Calculated properties

[PBEsol+DMFT at 600 K] ReCu3Ba4O12 [R-3m], double counting: following, kelvin: 600: magnetic-ion contribution to the states at the poorer edge of the DMFT gap (0 if there is no gap or a wide band sets it) = 0.0 %
[r2SCAN] SnCr3Li2O8 [R-3m]: V/N = 10.6 A^3/atom